Crystal, Space group, Theory, Electron band mass [m_e]
Ba3HfTi2O9, P4/mmm, DFT-PBEsol, 0.63